{"formula": "MgO", "sg": "No. 225", "case": "-2% [001] uniaxial strain", "xc": "CAM-B3LYP", "calculated band gap [eV]": 10.06, "measured": "unstrained MgO (Fm-3m): band gap 7.7 eV (direct, optical)"}
{"formula": "beta-Mg2P2O7", "sg": "No. 12", "xc": "HSE06", "lowest optical phonon at the zone centre (negative if imaginary) [cm⁻¹]": 74.89}
{"formula": "Ga2Se2Te", "sg": "I41md", "case": "+4.5% biaxial strain in the (100) plane, other dimensions held", "xc": "r2SCAN", "remark": "without LO-TO splitting", "highest zone-center phonon [cm-1]": 274}
{"formula": "Mg2Ag2Ga2Se3S3", "sg": "No. 1", "xc": "PBEsol", "calculated band gap [eV]": 0.50}